Calculated properties

Within PBEsol, interstitial Co diffusion in theta-aluminum(III) oxide (path: the lowest for long-range travel along one line, charge 0) (remark: a rival form or path lies close; the supercell may bias an open shell's anisotropy; not checked against measurements) is found to have a slope of the migration barrier with tensile biaxial strain in the (001) plane of -37 meV/% and a slope of the migration barrier with tensile strain under uniaxial stress along [100] of 3 meV/%.
a single Cl atom adsorbed on clean GaAs(110) was studied in transition-state theory on PBEsol with r2SCAN+rVV10's prefactor (remark: the same calculation in r2SCAN+rVV10 missed its lab check on barriers), where its rate per path of hopping in the second easiest direction (25 °C) equals 7.1e-06 s⁻¹, its rate per path of hopping in the second easiest direction (100 °C) equals 0.028 s⁻¹, its rate per path of hopping in the second easiest direction (250 °C) equals 360 s⁻¹ and its rate per path of hopping in the second easiest direction (400 °C) equals 68000 s⁻¹.
Within LDA on rescaled PBEsol geometries, the close-packed A-type step (square microfacet) on the Ti-terminated (111) surface of titanium(III) nitride (TiN) [Fm3̄m] (single-layer unreconstructed step on the (113) vicinal, terrace width 4.3 Å, second most stable termination in PBEsol at mid-range chemical potentials, lowest-CN site Ti (CN = 3), ΔN_N = +0.33 per period relative to the stoichiometric crystal and terraces) (remark: such dipoles came out smaller than the few measured ones) is found to have a step dipole moment per period (positive if it lowers the work function) of 0.483 D.
the product complex of the gas-phase protolysis TaH2(CH3O)Cp2 + CH3OH → TaH(CH3O)2Cp2 + H2 (2S+1 = 1) was studied in PBE0-D3(BJ)//ωB97X-D3(BJ) (remark: not checked against measurements), where its enthalpy at 298 K relative to the separated reactants equals -43.9 kJ/mol.
an O vacancy with added F near the interface of SiO2 on Si0.75Ge0.25(001) strained to Si (0.4 Å into the amorphous SiO2 from interface 1) was studied in HSE06 (remark: one site in one model; its depth differs with its charge; not checked against measurements), where its binding energy (positive if bound) relative to a free F atom (charge 0 before and after) equals 3.95 eV and its binding energy (positive if bound) relative to a free F atom (Fermi level at the CBM of Si0.75Ge0.25) equals 3.95 eV.
An H atom (of a hydroxyl; nearest O at 0.972 and 2.11 Å; its O has Ga at 2.04 Å (which has 5 O), Zn at 2.17 Å (6 O), In at 2.36 Å (5 O)) at interstitial H (charge +1; as a hydroxyl; nearest metals Ga at 2.5 Å, In at 2.5 Å, Ga at 2.8 Å, Zn at 2.9 Å and In at 2.9 Å) in amorphous 2:1:3 indium-gallium-zinc oxide was studied in LAK on r2SCAN geometries (remark: such values missed their lab check, which had only other elements; a learned potential made the glass), where its quadrupole coupling C_Q of ²H equals 0.276 MHz and its field-gradient asymmetry η equals 0.07.
Within HSE06 (relaxed in HSE06), the F_O defect in amorphous InGaZnO₄ with a low mass density of 4.75 g cm⁻³ (in place of O that had bonds to Ga (1.88 Å), Zn (2.01 Å) and In (2.26 and 2.45 Å), n-type limit (E_F at CBM), ½F₂ and ½O₂ reservoirs) (remark: a learned potential made the glass; not checked against measurements; one site in one model; includes a lasting rearrangement of the glass) is found to have a formation energy (charge +1) of -0.90 eV.
the reaction Ni(tmeda)Cl2* + Al* → Ni(tmeda)Cl* + AlCl* on Al-terminated Ni2Al3(10-11) (tmeda: tetramethylethylenediamine) was studied in optB88-vdW//rev-vdW-DF2 (remark: the same calculation in rev-vdW-DF2 missed its lab check; the barrier may be too low, as DFT didn't follow the whole path), where its activation barrier from the separately adsorbed reactants equals 0.52 eV.
B on Ga's site next to Mn on Ga's site in wurtzite GaN [P63mc] (charge +1, C1 symmetry, local vibrational mode: the highest of 10) was studied in r²SCAN (remark: may lie within the host's longitudinal optical band), where its share of the mode's kinetic energy (on the defect's B) equals 0.41, its share of the mode's kinetic energy (on an N 1.67 Å from the defect's B, the higher in share of 2 such) equals 0.15, its share of the mode's kinetic energy (on an N 1.65 Å from the defect's B, the higher in share of 2 such) equals 0.08, its share of the mode's kinetic energy (on an N 1.67 Å from the defect's B, the lower in share of 2 such) equals 0.07, its share of the mode's kinetic energy (on an N 1.65 Å from the defect's B, the lower in share of 2 such) equals 0.04 and its angle of the motion from the c axis (for the defect's B) equals 86 degrees.
Within r²SCAN, P on Al's site in wurtzite AlN [P63mc] (net spin 1 μB at charge -3 and 0 μB at charge -4) (remark: one charge is never the lowest (negative U); an unsure charge correction; one charge would lose its carrier to a band; such barriers missed their lab check, and real ones can be far lower) is found to have a classical capture barrier from the configuration-coordinate curves (electron capture at charge -3) of 0.24 eV and a Marcus capture barrier (electron capture at charge -3) of 0.24 eV.
Within HSE06, a nearest-neighbor Zr_Y–F_O pair in bixbyite yttrium sesquioxide (charge +1, spin 1/2, on the Y site with 6 O at a mean 2.28 Å, about C1 symmetry, nucleus: Zr with 5 O at 2.06 to 2.25 Å, part of the defect and with the most spin) (remark: hardly checked against measurements for such a metal; much of the isotropic part may be the PAW potential's error; the isotropic part is numerically unsure by about 3 MHz; the orbital term is left out, and may be large; the isotropic part lacks core polarization) is found to have a principal ⁹¹Zr hyperfine value (smallest in size) of -186 MHz, a principal ⁹¹Zr hyperfine value (middle in size) of -195 MHz and a principal ⁹¹Zr hyperfine value (largest in size) of -215 MHz.
Within LAK on r2SCAN geometries, an O atom (bonded to 3 Ga; 2.71 Å from the defect) at interstitial H (charge -1; as a hydroxyl; nearest metals Ga at 2.5 Å, Ga at 2.6 Å, Ga at 2.9 Å, Ga at 3.2 Å and Ga at 3.2 Å) in amorphous Ga2O3 (remark: such values missed their lab check; a learned potential made the glass; it may ionize in a larger cell; metals trap two of the electrons) is found to have a quadrupole coupling C_Q of ¹⁷O of 5.17 MHz.
CHCHNH* dissociation to CHCHN* and H* on NiSi(010) with mixed Ni/Si termination (indexed with b < a < c) was studied in optB88-vdW//rev-vdW-DF2 (remark: not checked against measurements), where its reaction energy (each species adsorbed separately) equals 0.19 eV.
Within PBEsol, a single Na adatom on diamond(111):H with every top C atom bearing one H (remark: the same calculation in r2SCAN+rVV10 missed its lab check on metal adatoms) is found to have an adsorption energy from the free atom (negative if bound) of -0.075 eV.
Within optB88-vdW//rev-vdW-DF2, the reaction Ti(CH3CH(CH3)O)2* + H* → Ti(CH3CH(CH3)O)* + CH3CH(CH3)OH* on Si/Ti-terminated Ti5Si3(0001) (remark: this method puts whole depositions too far uphill; the program warned about an electronic state) is found to have a reaction energy (each species adsorbed separately) of 2.51 eV.
Within r2SCAN on r2SCAN+rVV10 geometries, intact adsorbed SiCl4 on bare monoclinic-phase HfO₂ (001) substrate (coverage = 0.95/nm2) (remark: the surface is metastable, as it has a lower form; at best metastable, as a reacted form is lower) is found to have a shift of the vacuum level by the adsorbate (relative to the adsorbate-free surface) of 1.23 eV.